r2SCAN+rVV10 predicts that C4H10O2SSn (space group Pnma, no. 62) has a mean Sn Bader volume of 15.4 Å3, a mean H Bader volume of 6.9 Å3, a mean C Bader volume of 10.7 Å3, a mean O Bader volume of 15.8 Å3 and a mean S Bader volume of 33.2 Å3.
r2SCAN+rVV10 predicts that Cl (space group Cmce, no. 64) has a mean Cl Bader volume of 25.6 Å3.
r2SCAN predicts that Hf (space group P6_3/mmc, no. 194) has a mean Hf Bader volume of 22.5 Å3.
r2SCAN predicts that YbCoGe2 (space group Cmcm, no. 63) has a mean Yb Bader volume of 15.9 Å3, a mean Co Bader volume of 14.3 Å3 and a mean Ge Bader volume of 19.9 Å3.
r2SCAN+rVV10 gives C8H17N5O2 (space group P-1) a mean C Bader volume of 7.1 Å3, a mean H Bader volume of 5.1 Å3, a mean O Bader volume of 15.9 Å3 and a mean N Bader volume of 15.9 Å3.
r2SCAN gives MnNi14Sb (space group P4/mmm, no. 123) a mean Mn Bader volume of 10.3 Å3, a mean Ni Bader volume of 11.0 Å3 and a mean Sb Bader volume of 15.5 Å3.
r2SCAN predicts that CaMgPt2Al (space group I-4m2, no. 119) has a mean Ca Bader volume of 13.8 Å3, a mean Mg Bader volume of 5.6 Å3, a mean Pt Bader volume of 34.6 Å3 and a mean Al Bader volume of 8.6 Å3.
r2SCAN gives Hf2Ti3Ge4 (space group P2_1/c, no. 14) a mean Hf Bader volume of 15.4 Å3, a mean Ti Bader volume of 10.9 Å3 and a mean Ge Bader volume of 21.9 Å3.
r2SCAN+rVV10 predicts that K3Tl3SnBr8 (space group R-3m, no. 166) has a mean K Bader volume of 21.9 Å3, a mean Tl Bader volume of 33.4 Å3, a mean Sn Bader volume of 23.9 Å3 and a mean Br Bader volume of 42.3 Å3.
r2SCAN+rVV10 gives C10H6Cl2O2 (space group P2_12_12_1, no. 19) a mean C Bader volume of 9.7 Å3, a mean H Bader volume of 4.9 Å3, a mean O Bader volume of 15.3 Å3 and a mean Cl Bader volume of 27.6 Å3.
r2SCAN+rVV10 predicts that BOF (space group Cm, no. 8) has a mean B Bader volume of 1.5 Å3, a mean O Bader volume of 16.9 Å3 and a mean F Bader volume of 14.5 Å3.
r2SCAN gives CaY5Se6 (space group C2/m, no. 12) a mean Ca Bader volume of 13.3 Å3, a mean Y Bader volume of 16.3 Å3 and a mean Se Bader volume of 32.4 Å3.
r2SCAN gives MgAu3 (space group Cmcm, no. 63) a mean Mg Bader volume of 5.6 Å3 and a mean Au Bader volume of 21.1 Å3.
r2SCAN gives Gd2Sc2Ge2C (space group I4/mmm, no. 139) a mean Gd Bader volume of 19.7 Å3, a mean Sc Bader volume of 10.7 Å3, a mean Ge Bader volume of 35.5 Å3 and a mean C Bader volume of 16.0 Å3.
r2SCAN predicts that Y2Au4ZnAl3 (space group P-4m2, no. 115) has a mean Y Bader volume of 16.6 Å3, a mean Au Bader volume of 30.4 Å3, a mean Zn Bader volume of 14.6 Å3 and a mean Al Bader volume of 8.4 Å3.
r2SCAN gives Y4IrAl (space group F-43m, no. 216) a mean Y Bader volume of 20.6 Å3, a mean Ir Bader volume of 37.1 Å3 and a mean Al Bader volume of 33.8 Å3.